1. rutile germanium dioxide in P42/mnm, Ir_Ge center, charge +1, spin 1, approx. D2h: r²SCAN on HSE06 geometries total spin population on the Ge atoms 0.00 electrons, total spin population on the Ir atoms 1.07 electrons, total spin population on the O atoms 0.93 electrons